We ran GGA-PBEsol on the band of the skeletal bend at Hf bonded to six O (mixed with the skeletal bend at Mo bonded to Cl and five O; Mo-O stretch of O bonded to two Hf and Mo; one mode per cell) at the reacting site after the step O-H* + MoO2Cl2 → O-MoO2Cl* + HCl on hydroxylated (001) surface of monoclinic HfO$_2$ with 7.6 bridging OH groups per nm² (1.1 nm² cell) (remark: not checked against measurements; the product may have lower forms; less sure, as it couples to atoms that were held) and found that its infrared intensity I$_⊥$ (per cell, field perpendicular to the surface plane) is 19 km/mol.
When the band of the antisymmetric deformation of CH3 bonded to C (mixed with the scissor of CH2 bonded to two C; 2 modes per cell) at the reacting site before the step O-H* + O-Si(nPr)Cl2* → (O)2Si(nPr)Cl* + HCl (earlier: Si(nPr)Cl3 binds at O-H and loses Cl as HCl) on amorphous SiO2 with 4.1 OH per nm² (1.5 nm² cell) is calculated with GGA-PBEsol (remark: such values missed their lab check in r2SCAN+rVV10; one small patch, and a learned potential made the glass), the intensity-weighted ⟨ν̃_harm⟩ is 1423 cm⁻¹.